Calculated properties

With r2SCAN+D3(BJ), we obtain for C8H10FNO in P-1, triclinic (remark: doubtful) a reciprocal of the direction-averaged inverse hole effective mass of 4.910 mₑ.

Calculations on TiPdNi4 in F-43m, cubic with HSEsol yield a density of states within about 0.2 eV of the Fermi energy of 0.413 states/eV per atom.

With HSE06+D3(BJ), we obtain for C10H8N2S in P-1 (at 4.5 GPa) a theoretical smallest valence-to-conduction band gap at the same k-point of 3.979 eV and a reciprocal of the direction-averaged inverse hole effective mass of 2.296 mₑ.

With PBEsol, we obtain for hexagonal delafossite YCuO2 ((0001) in-plane biaxial strain of -4.5%, no out-of-plane cell relaxation) a 50th-percentile optical transition energy of 6.311 eV, a strain-induced change in total energy of 55.47 meV atom⁻¹ and a ⟨σ∥⟩ (tension positive) of -14.07 GPa.

Calculations on Ag2NiPbO4 in P2/m (on the lattice of Na2NiPbO4) with BEEF-vdW yield a magnetization M of 0.24 μB/atom.

Calculations on WV2Ge2Si4 in C2/m, monoclinic with r2SCAN yield a mean bond length between the V site and its 10 nearest neighbours of 2.604 Å.

Calculations on BaPdP in P63/mmc with vdW-DF-cx yield a formation enthalpy of -1.04 eV per atom.

Calculations on Ti3S5Te in P31m with r2SCAN+D3(BJ) yield a density of states within about 0.2 eV of the Fermi energy of 0.147 states/eV per atom, an isotropic shear modulus μ (Hill approximation) of 26.00 GPa, a Hill-averaged Young's modulus of 62.82 GPa, an elastic stiffness constant C11 of 128.1 GPa, an elastic stiffness constant C12 of 24.78 GPa and an elastic stiffness constant C13 of 10.00 GPa.